DFT results

When the Si-In pair (Si$_{i}$–In$_{Si}$) in silicon (Si) (charge 0, spin 1/2, about Cs symmetry, nucleus: Si with 4 Si at 2.35 to 2.40 Å, 2.73 Å from the atom with the most spin) is calculated with r²SCAN on HSE06 geometries (remark: probably depends on the cell's size; rough, as it's sensitive to the k-mesh; the isotropic part lacks core polarization), the ²⁹Si Fermi contact term is -3.56 MHz and the ²⁹Si anisotropic hyperfine parameter b (with A∥ = a + 2b) is 0.72 MHz.
We ran r²SCAN+rVV10 on B-doped wurtzite AlN with B on 8.33% of cation sites, confined to alternate (0001) planes (stress-free, Al44B4N48 cell, single domain) (remark: not checked against measurements) and found that its piezoelectric tensor element e33 is 1.46 C/m², its piezoelectric tensor element e31 is -0.55 C/m², its piezoelectric tensor element e15 is -0.19 C/m² and its e31,f piezoelectric coefficient of a substrate-clamped film is -0.96 C/m².